Calculated properties

crystal  system  functional  remark  log10 of the uptake rate on Mo(110) over that on Si3N4 (150 °C)  log10 of the uptake rate on Mo(110) over that on Si3N4 (250 °C)  log10 of the uptake rate on Mo(110) over that on Si3N4 (350 °C)
uncovered Mo(110) vs. NH2/NH-terminated amorphous Si3N4 (4.3 and 4.3 per nm² respectively)  initial uptake of tricarbonyl(cycloheptatriene)molybdenum after the inhibitor butanal (100 Pa; a layer with a one-molecule gap in each cell wherever it stays), precursor pressure of 10 Pa  transition-state theory on rev-vdW-DF2//r2SCAN+rVV10 (no better than guessing on published processes)  this method missed its lab check on sticking probabilities; first steps on ideal surfaces, not a film's selectivity; one patch of a glass that a learned potential made; the slab has a lower form; this approach missed its lab check on selectivity; uptake on Mo(110) is rough  -21.7  -18.1  -15.6